First-principles data

Li2VF6 in R-3 was studied in r2SCAN+rVV10 (remark: the magnetic order is undecided), where its largest atomic moment equals 0.78 μB, its magnetisation equals 0.12 T and its lead of parallel spins over the best other order equals 0.0 meV per magnetic atom.
Within the study of a defect in HSE06 (with r2SCAN's lattice and size correction), interstitial H in Na3Sr2CaIn3O9 in C2 is found to have a formation energy of interstitial H⁺ at the valence-band top, from H2 gas, by HSE06 of -1.78 eV.
Within r2SCAN, Hf2Rh2In (110) in No. 127 (remark: on (110), nearest to Hf and Rh) is found to have an energy of CH4's fragments side by side in r2SCAN of -0.88 eV.
AgCd8 (211) in No. 139 was studied in r2SCAN, where its surface energy equals 0.5 J/m2.
LiZnSnSbO6 (11-20) in No. 146 was studied in band alignment in G0W0 (on r2SCAN's bands) (remark: a learned potential puts a cut that couldn't be used 0.16 J/m² lower), where its ionisation energy by G0W0 equals 9.41 eV and its electron affinity by G0W0 at the most stable face equals 5.37 eV.
HfZrCS in P-3m1 was studied in r2SCAN, where its theoretical band gap equals 0.0 eV.
Within r2SCAN+U, TlPbY15Ni15O56 in No. 5 is found to have a volume of 11 Å³/atom.
The (104) surface of LaYI2Cl4 in Amm2 was studied in r2SCAN, where its surface energy equals 0.1 J/m2.
AuSc2GaO5 in P-6m2 was studied in HSE06, where its theoretical least direct gap equals 3.37 eV and its theoretical band gap with spin-orbit coupling equals 2.68 eV.
Within r2SCAN, In2SeS2 in No. 141 is found to have an energy of formation of -0.7 eV/atom.
Within DD-r2SCANH, (CO2)(PF5)2 in No. 166 is found to have a theoretical band gap of 13.1 eV.
Within PBEsol, the (110) surface of HfAl2Ge in I4/mmm is found to have a work function of 4.1 eV.
scandium pyrosilicate in No. 92 was studied in HSE06, where its theoretical band gap equals 6.5 eV.
Within r2SCAN, La3SbSe3 in No. 161 is found to have an energy of formation of -2.1 eV/atom.
Zr6In3C4 in No. 194 (no spin) was studied in r2SCAN, where its energy of formation equals -0.8 eV/atom.
Within r2SCAN, ThCr2Si2-type BaPd2As2 in I4/mmm is found to have an energy of formation of -0.8 eV/atom.